First-principles data

rhodium germanide (Rh3Ge2) (P-3m1), (0001) slab; r2SCAN meta-GGA (remark: on (0001), nearest to Rh); DFT-r2SCAN energy of side-by-side CH4 dissociation products: 0.78 eV
intermetallic NiPtZn2 (P4/mmm), neutral nickel vacancy; r2SCAN meta-GGA; change in net spin moment caused by a single vacancy: 0.00 μ_B
D03 Ta3W, (111) slab; r2SCAN meta-GGA; workfunction: 3.90 eV
thallium aluminum arsenide (TlAlAs2) (I-42d); r2SCAN meta-GGA; bulk modulus B0: 60 GPa
lithium niobite (LiNbO2), (0001) slab, alternate slab termination; r2SCAN meta-GGA (remark: may be polar); specific surface energy: 2.28 J m-2
intermetallic ZrCu2Zn (Fm-3m), (211) slab; r2SCAN meta-GGA; workfunction: 4.04 eV
CaGaSiN3 (Cc); r2SCAN meta-GGA; enthalpy of formation: -1.18 eV per atom
silver magnesium oxide (Ag2Mg2O3) (R-3m), face: (0 0 1); r2SCAN meta-GGA; Wulff-shape surface energy Σγ_hkl A_hkl/ΣA_hkl: 0.95 J m-2; surface area fraction of the dominant form on the equilibrium crystal shape: 85 %; flatness of the equilibrium crystal shape: 1; particle elongation (Gibbs–Wulff construction): 1.05; degree of sphericity of the equilibrium crystal habit: 0.84; nanoparticle formation energy (size 5 nm): -1.601 eV per atom